hybrid DFT (HSE06) predicts that a substitutional As impurity at the N site (As_N) in wurtzite AlN in P63mc, No. 186 (charge +2, spin 1, about Cs symmetry, nucleus: N with 4 Al at 1.85 to 1.91 Å, 3.13 Å from the atom with the most spin, mean of 2 alike) has a l = 1 component of the spin population in the atom's PAW sphere of 0.071 electrons.
optB88-vdW//rev-vdW-DF2 predicts that the reaction Rh(CH3C(O)CHC(CH2)O)(C2H4)2* → Rh(C2H4)2* + CH3C(O)CHC(CH2)O* on Rh(111) (remark: the same calculation in rev-vdW-DF2 missed its lab check) has an activation energy from the adsorbed reactant of 0.36 eV.
r2SCAN+rVV10 with HSE06 band edges predicts that Si on S's site in 2H-MoS2 in P63/mmc has a zero-phonon line energy E_ZPL for capture of a hole by the defect with charge -2 of 1.14 eV, a Franck–Condon shift for hole capture at charge -2 of 0.14 eV, an average phonon energy for hole capture in charge state -2 of 39 meV, a lower-bound estimate of the Huang–Rhys parameter S for hole trapping in charge state -2 of 3.5, a classical NMP hole-capture barrier (initial charge state -2) of 1.82 eV and an emission FWHM at room temperature for hole capture in charge state -2 of 0.22 eV.
r2SCAN with half a core hole gives an O atom (neighbours Zn at 2.00 Å (which has 4 O), Zn at 2.00 Å (4 O), Ga at 2.09 Å (5 O), In at 2.16 Å (6 O)) in amorphous oxide with a metal composition of In:Ga:Zn = 3:1:2 (defect-free, quenched sample 1, 1 eV broadening, energy scale calibrated to ZnO's measured peak) (remark: such values missed their lab check; a learned potential made the glass) an oxygen K-edge XAS onset (0.25 Mb cross-section threshold) of 531.40 eV, a center of gravity of the O K-edge absorption from 528 to 548 eV of 538.88 eV, an energy of the 1st of 4 peaks in the oxygen K-edge X-ray absorption spectrum of 533.8 eV, an energy of the 2nd of 4 peaks in the O K-edge XANES of 537.0 eV, a position of the 3rd of 4 oxygen K-edge X-ray absorption peaks of 539.3 eV and an O K-edge NEXAFS peak position (4th of 4) of 541.8 eV.
ωB97X-D3(BJ) predicts that gaseous RhCp(N2)⁻ (doublet, anion of: (cyclopentadienyl)(dinitrogen)rhodium) has a net Hirshfeld charge on the Rh atom of -0.01 e, a Hirshfeld charge of the cyclopentadienyl ligand of -0.66 e, a Hirshfeld charge on the dinitrogen ligand of -0.33 e, a Hirshfeld spin population on the Rh atom of 0.84, a Hirshfeld spin population of the cyclopentadienyl (Cp) group of 0.13 and a Hirshfeld spin population on the dinitrogen ligand of 0.03.
DFT-PBEsol predicts that Cu2La2Mg in P4/mbm, No. 127 (r2SCAN structure) has a v_F (Fermi-surface average) of 3.52 ×10⁵ m/s.
rev-vdW-DF2 predicts that solid Mo(C9H14Si)(CO)3 (C9H14Si has SMILES C[Si](C)(C)c1ccccc1) (molecular crystal, space group P-1, 2 formula units per primitive cell) has a Mo-C bond length (avg.) of 2.249 Å, a shortest O···H contact between neighbouring molecules of 2.44 Å, a shortest C···H contact between neighbouring molecules of 2.79 Å, a shortest O···C contact between neighbouring molecules of 3.10 Å and a shortest Mo···O contact between neighbouring molecules of 4.31 Å.
DD-PBE0 predicts that the chlorine-on-oxygen substitutional defect in amorphous indium-gallium-zinc oxide (In:Ga:Zn molar ratio of 1:3:6) (at an O site originally bonded to In at 2.12 Å, Zn at 2.15 Å, In at 2.29 Å, In at 2.41 Å, Fermi level at the conduction band minimum, against ½Cl2 and ½O2) (remark: a learned potential made the glass; not checked against measurements; one site in one model) has an E_form, charge state -1 of -0.06 eV.
DFT-PBEsol gives perovskite SrTiO3 with 1 Bi_Sr and 1 Na_Sr substitutions in 4 formula units (lowest arrangement found, stress-free, space group Pm, pseudocubic axes a ≤ b ≤ c, single domain at 0 K and fixed strain) (remark: the same calculation in r2SCAN+rVV10 missed its lab check; the cell is polar, so this may be a frozen ferroelectric's response; omits the quantum motion that keeps real SrTiO3 non-polar) an orientationally averaged static dielectric constant of 68.8, a static dielectric constant ε_0 in the a direction of 77.5, a static permittivity ε_b of 95.1 and a static relative permittivity along the c axis of 33.7.
rev-vdW-DF2//r2SCAN+rVV10 predicts that the etch step (*O)3Si(OCH3) + HF(g) + H2O(g) → (*O)2SiF(OCH3) + *OH + H2O(g) (HF breaking the Si-O back bond, with H2O as the proton's relay) on OH-terminated SiO2(101) (α-cristobalite, single silanols, 4.9 OH nm⁻²) (1.63 nm² cell) (remark: r2SCAN+rVV10 missed its lab check on barriers; a better way to the gas may need less) has an overall energy barrier (largest increase from any state to a subsequent one, including desorption) of 1.74 eV.
DFT (r2SCAN) predicts that the O atom (of those within 4 Å) whose 1s level changes most at an O vacancy holding one H (charge +1) in amorphous In-Ga-Zn oxide (In:Ga:Zn = 2:1:2) (remark: such values missed their lab check; a learned potential made the glass; some sites include a lasting rearrangement of the glass) has a mean magnitude of the ¹⁷O quadrupolar coupling constant C_Q over 12 sites of 3.10 MHz, a smallest absolute ¹⁷O quadrupole coupling constant C_Q among 12 sites of 1.54 MHz, a largest absolute ¹⁷O NQCC (C_Q) of 12 oxygen sites of 5.92 MHz and a 1σ spread in the magnitude of C_Q(¹⁷O) across 12 sites of 1.28 MHz.
RPBE//rev-vdW-DF2 gives the reaction Al(CH3)F* → AlF* + CH3* on Al/Ir-terminated IrAl(110) an activation energy from the adsorbed reactant of 0.89 eV.
harmonic transition-state theory on rev-vdW-DF2 predicts that the reaction SiF4* → SiF3* + F* on Ni/Si-terminated NiSi(010) (axes b < a < c) (remark: this method missed its lab check on barriers) has a log10 of the forward rate coefficient in s⁻¹ at 200 °C of 4.7, a log10 of the forward rate coefficient in s⁻¹ at 300 °C of 6.0, a log10 of the forward rate coefficient in s⁻¹ at 400 °C of 6.9, a base-10 logarithm of the per-site reverse rate constant in s⁻¹ at 300 °C and unit coverages of -0.3 and a log10 of the reactive sticking probability at 300 °C of -7.4.
DFT (r2SCAN) gives an O atom (bonded to 2 In and 1 Ga; 3.45 Å from the defect) at interstitial H (charge -1; as a hydroxyl; nearest metals Ga at 2.3 Å, In at 2.6 Å, Ga at 2.7 Å, In at 3.0 Å and Ga at 3.5 Å) in amorphous ternary oxide containing indium and gallium in a mole ratio of 2 to 1 (remark: such values missed their lab check; a learned potential made the glass; it may ionize in a larger cell; metals trap two of the electrons, and in HSE06 such forms are almost never as stable as charge +1; includes a lasting rearrangement of the glass) a ¹⁷O QCC (C_Q) of -4.17 MHz and a quadrupolar asymmetry of 0.85.
r2SCAN+rVV10 predicts that a coherent epitaxial Ni film on Cu(110) has an equibiaxial mismatch strain ε_xx = ε_yy relative to the film's own fcc (110) (tensile > 0) of 2.7 %.
ωB97M-V//ωB97X-D3(BJ) gives gas-phase CdS homolysis to Cd and S (remark: not checked against measurements) a D_0 of 1.05 eV.
harmonic transition-state theory on optB88-vdW//rev-vdW-DF2 gives the dissociation of Al(CH3CH(CH2)CH3)3Br* into Al(CH3CH(CH2)CH3)3* and Br* on Al-terminated γ-TiAl(110) (remark: the same calculation in rev-vdW-DF2 missed its lab check on barriers; only an estimate, as no saddle converged) a log10 of the forward rate coefficient in s⁻¹ at 200 °C of 9.2, a log10 of the forward rate coefficient in s⁻¹ at 300 °C of 9.9, a log10 of the forward rate coefficient in s⁻¹ at 400 °C of 10.3 and a base-10 logarithm of the per-site reverse rate constant in s⁻¹ at 300 °C and unit coverages of 13.1.
r2SCAN+rVV10 gives the reaction Al (adatom) + Ga (top layer) → Al (top layer) + Ga (adatom) (an adatom's exchange into the top layer) on clean GaN(10-10) surface (1.32 nm² cell) a ZPE correction to E_a of -0.02 eV and a zero-point energy correction to the reaction energy of 0.02 eV.
r2SCAN+rVV10 gives the reaction Si-C + HF → Si-F + H-C of one molecule with one Si-C bond in amorphous silicon oxycarbide with 9% C and no H (modelled as Si42C10O64) (at one 1.98 Å bond picked for a low product, with the attacked Si bonded to 3 O and 1 C, and the leaving C to 4 Si at angles of 108°, 108° and 120° to the bond) (remark: the glass is a bond-switching model) a ΔE_ZPE (free gas + empty glass → pre-reactive complex) of 0.08 eV, a ZPE of the transition state minus that of the free gas and the empty glass of 0.01 eV and a zero-point energy correction to the reaction energy (relative to the free gas and the empty glass) of 0.14 eV.
DFT (r2SCAN) gives an O atom (bonded to 3 Ga; 3.54 Å from the defect) at interstitial H (charge -1; as H on metal; nearest metals Ga at 1.6 Å, Zn at 1.8 Å, Ga at 3.0 Å, Ga at 3.3 Å and Zn at 3.4 Å) in amorphous oxide with a metal composition of In:Ga:Zn = 1:3:2 (remark: not checked against measurements; a learned potential made the glass; usually not the lowest form at this charge; without the cell's charged background, about 0.2 eV higher per unit of positive charge; with the core hole its sign may differ) an O 1s binding energy shift in the initial-state approximation, relative to the O mean in the pristine film of -0.19 eV and an initial-state O 1s core-level shift (CLS) from the same atom's binding energy in the pristine structure of -0.31 eV.
DFT-PBEsol predicts that N at the coincidence interface of Ru(0001) with N-terminated WC-type TaN(0001) (one solute atom per 1.01 nm², matched at 16:13 surface cells, rotated by 13.9°, TaN strained by 2.2% and 2.2%) (remark: the same calculation in r2SCAN missed its lab check; an idealized interface, with no sites tried inside the TaN; the fracture surfaces are metastable) has an effect of solute on work of separation, per solute atom, Rice-Wang (positive = cohesion-enhancing, negative = embrittling), TaN-side fracture surface carrying the solute of 0.04 eV.
r2SCAN+rVV10 predicts that the reaction [C5H5N]* + Ru(tmm)(CO)3 → [C5H5N]Ru(tmm)(CO)2* + CO (Ru(tmm)(CO)3 = tricarbonyl(trimethylenemethane)ruthenium) at a full inhibitor layer of pyridine (bound by pyridine → pyridine*; 2.5 per nm²) on clean Ru(0001) (1.57 nm² cell) (remark: not checked against measurements) has a reaction energy to the adsorbed products, relative to the separated reactants of 0.47 eV and an overall reaction energy, separated reactants to separated products of 0.63 eV.
DD-PBE0 on HSE06 geometries gives a vacancy on the O sublattice (V_O) in θ-Al2O3 in C2/m, No. 12 (charge +1, spin 1/2, on the O site with 3 Al at a mean 1.83 Å, about Cs symmetry, nucleus: O with 4 Al at 1.77 to 1.99 Å, 1.77 Å from the atom with the most spin) (remark: this charge is never the stable one) an a_iso(¹⁷O) of -14.9 MHz, an A_dip(¹⁷O) (A∥ = A_iso + 2A_dip) of -3.01 MHz, an electric quadrupole interaction constant eQV_zz/h of O-17 of -1.18 MHz and a ∫(ρ↑ − ρ↓) dV over the atom's Voronoi cell of 0.017 electrons.
RPBE gives a regular Zn-O bond near the interface of amorphous SiO2 on amorphous InGaZnO4 (0.6 Å into the amorphous SiO2 from interface 1, total charge 0, reaction: Zn-O + H2 → Zn-H + H-O) (remark: one path at one site in one model; not checked against measurements) a forward barrier height of 2.63 eV, a reverse energy barrier of 0.22 eV and a total-energy change from initial to final state of 2.41 eV.
DFT-PBEsol predicts that Sc-doped wurtzite AlN (16.7% of cations replaced), dopants in full columns along [0001] (stress-free, Al40Sc8N48 cell, uniform polarization reversal through the layered hexagonal structure) has a switched charge density along c divided by two (P_s) of 121.4 μC cm⁻².
LAK on r2SCAN geometries gives an In atom (bonded to 6 O at 2.09 to 2.51 Å) in amorphous ternary oxide containing indium and zinc in a mole ratio of 2 to 1 (defect-free, quenched sample 1) (remark: such values missed their lab check, which had only other elements; a learned potential made the glass) a ¹¹⁵In nuclear quadrupole coupling constant (C_Q) of 246 MHz.
hybrid DFT (HSE06) predicts that a Si dangling bond (backed by three O) near the interface of SiO2 on Si(001) (model 4) (3.3 Å into the amorphous SiO2 from interface 1) (remark: one site in one model; one charge is only metastable; this method missed its lab check) has a thermodynamic transition level ε(0/-1) relative to the Si valence band maximum of 2.10 eV.
harmonic transition-state theory on r2SCAN+rVV10//rev-vdW-DF2 predicts that CH3N(CH3)CH2CHN(C)CH3* → CH3N(CH2)CH2CHN(C)CH3* + H* on Al/Co-terminated CoAl(110) (remark: the same calculation in rev-vdW-DF2 missed its lab check on barriers; the slab's lower magnetic state isn't used) has a log10 of the forward rate coefficient in s⁻¹ at 200 °C of 8.5, a log10 of the forward rate coefficient in s⁻¹ at 300 °C of 9.3, a log10 of the forward rate coefficient in s⁻¹ at 400 °C of 9.9 and a base-10 logarithm of the per-site reverse rate constant in s⁻¹ at 300 °C and unit coverages of 3.4.
binary-encounter-Bethe (BEB) theory on Hartree-Fock orbitals with an ωB97M-V threshold gives gaseous SiFBr2I (name: dibromofluoroiodosilane) (remark: not checked against measurements) a total electron ionization cross section at 12 eV of 0.548 Å², a total electron ionization cross section at 15 eV of 2.83 Å², a total electron ionization cross section at 20 eV of 6.63 Å², a total electron ionization cross section at 30 eV of 11.4 Å², a total electron ionization cross section at 50 eV of 14.9 Å² and a total electron ionization cross section at 70 eV of 15.3 Å².
ωB97X-D3(BJ) predicts that gaseous SiOCl⁺ (singlet, cation of: chlorooxosilicon) has a silicon–oxygen distance of 1.487 Å, a silicon–chlorine distance of 1.916 Å and a θ_Cl-Si-O of 180 deg.
PBE0-D3(BJ)//ωB97X-D3(BJ) predicts that the gas-phase dissociative electron attachment e⁻ + ZnEt → Zn + C2H5⁻ (remark: not checked against measurements) has a minimum energy thermochemically required for the reaction at 0 K of 0.86 eV.
PBEsol + Landauer transport predicts that the P-doped Σ7 (321)[-111] symmetric tilt grain boundary of bcc W (interstitial, 2.66 solute atoms per nm²) (remark: the same calculation in r2SCAN missed its lab check on pure metals' clean boundaries; may not be converged) has an excess specific resistance relative to the clean boundary of 0.46 fΩ m², a RA product of 1.56 fΩ m², a mean electron reflectance of 58.7 % and a Landauer conductance per unit cross-sectional area of 0.3769 ×10¹⁵ S/m².